crystal & symmetry & case & experiment & functional & remark & result \\
\hline
AsGa₃N₂ & I4̄m2 & (100) surface plane, 7.0-Å-thick slab & - & PBE+D3 & - & work function 4.02 eV \\
VFe & - & (110) film, about 10 Å thick, with Co for the outermost V & - & DFT-PBE & doubtful & density of states within about 0.2 eV of the Fermi level 1.131 states/eV per atom; spin polarisation near the Fermi level -15.98 %; largest spin moment on one atom 2.535 μB \\
TeSe2 & C2 & - & - & PET-OMat-S+D3(BJ) (machine-learned potential) & - & energy of mixing from Se and Te in the P3121 structure -29.26 meV/atom \\
BCo₂ & I4/mcm & (101) surface plane, 6.4-Å-thick slab & - & DFT-PBE & - & net moment 0.74 μB/atom \\
Au₂Pd & I4/mmm & (001) surface plane, 12.1-Å-thick slab & - & DFT-PBEsol & doubtful: the k-mesh, or the interpolation on it, may be too coarse & density of states within about 0.2 eV of the Fermi level 0.424 states/eV per atom \\
Al₂GaSb₃ & P3m1 & neutral Ga monovacancy (site 2 of 2), 36-atom simulation cell, with respect to the elemental phases & - & DFT-PBEsol & doubtful & defect formation energy 2.09 eV \\
CuSnO2 & P4mm & sheet, 3 layers & - & PBEsol+D3 & doubtful & work function 5.05 eV \\
ZrTiO4 & Pmc21 & - & ZrTiO4 (orthorhombic, Pbcn): density = 5.15 g/cm³ (theoretical density from unit cell) & DFT-PBEsol & - & lattice constant a 3.853 Å; lattice constant b 9.357 Å; lattice constant c 6.126 Å; density 3.054 g/cm³; mean distance to the nearest neighbour 1.893 Å; mean distance from Zr to its 5 nearest neighbours 2.023 Å \\
B₂Ta₃ & P4/mbm & - & - & DFT (LDA) & doubtful: it includes the strain energy of another functional's geometry & energy of formation -0.69 eV/atom \\
As₂GaIn & P3m1 & (112̄0) surface plane, 4.2-Å-thick slab & - & DFT-PBE & - & mean distance to the nearest neighbour 2.484 Å; distance between the film's outermost nuclei 2.802 Å; shortest distance between two atoms 2.435 Å \\
CSn & P3m1 & N at the C position (site 1 of 5), 6.67% N substitution & - & DFT-PBE & - & lattice constant a 3.601 Å; lattice constant c 14.71 Å; mean distance from the doped site to its 4 nearest neighbours 2.228 Å; change in volume per atom 0.480 % \\
AgF₃Rb & Pm3̄m & - & - & DFT (LDA) & - & density of states within about 0.4 eV of the Fermi level 0.254 states/eV per atom \\
Al₅CuNbTi & P4/mmm & neutral antisite Al on the Ti sublattice, 32-atom simulation cell, with respect to the elemental phases & - & DFT (r2SCAN) & - & defect formation energy 0.62 eV \\
L21 Co₂CrSi & - & (110) surface plane, 4.0-Å-thick slab & - & DFT-PBE & - & density of states within about 0.2 eV of the Fermi level 1.205 states/eV per atom; spin polarisation near the Fermi level 47.18 %; largest spin moment on one atom 2.337 μB \\
MoSe₄Te₄W₃ & P3m1 & neutral antisite W on the Te sublattice (site 1 of 4), 36-atom simulation cell, with respect to the elemental phases & - & DFT-PBE & doubtful: it includes the strain energy of another functional's geometry & defect formation energy 4.02 eV \\
AlGa₅N₃P₃ & P3m1 & - & - & DFT-PBE & - & theoretical gap between filled and empty levels 0.000 eV \\
Ta2O5 & Cmmm & (010) surface, 13.0 Å film & Ta2O5 (phase not stated): electron affinity = 3.3 eV & DFT-PBE & - & electron affinity 4.45 eV \\
B₂BaCu₂La₂O₁₀Sr & P4 & - & - & DFT-PBE & doubtful: it includes the strain energy of another functional's geometry & energy of formation -2.60 eV/atom \\
Ge₅Li₁₈Si₃ & P3m1 & - & - & PET-OMat-S (machine-learned potential) & - & bulk modulus 36 GPa \\
AlNaSi & P4/nmm & neutral interstitial H atom, 24-atom host supercell & - & DFT (r2SCAN) & doubtful: the average over energy may be far from the value at the Fermi level itself, and can even change the other way & density of states within about 0.4 eV of the Fermi level 0.139 states/eV per atom \\
PtS₂Se₂Zr & Pm & - & - & rev-vdW-DF2 & - & energy of formation -0.91 eV/atom \\
Al₂AsP & P3m1 & (112̄0) surface plane, 7.8-Å-thick slab & - & DFT (r2SCAN) & doubtful: it includes the strain energy of another functional's geometry & surface energy 0.84 J/m2 \\
BaHgPb & C2/m & (001) surface plane, 12.2-Å-thick slab & - & DFT-PBEsol & - & surface energy 0.49 J/m2 \\
calcite-type BO₃V & - & - & - & SCAN & - & largest spin moment on one atom 1.885 μB \\